With DFT-PBEsol, we obtain for a random distribution of Si on the Ni sublattice of nickel silicide (NiSi) [No. 62] (12% of Ni sites, equivalent to 6.2 per 100 total lattice sites) (remark: a cell changed shape, which a film might not allow) a density of states at the Fermi level of 0.34 states/(eV atom).